We ran DFT-r2SCAN on Ca3FeO6 (R-3) and found that its magnetic moment per atom is 0.4 μB/atom.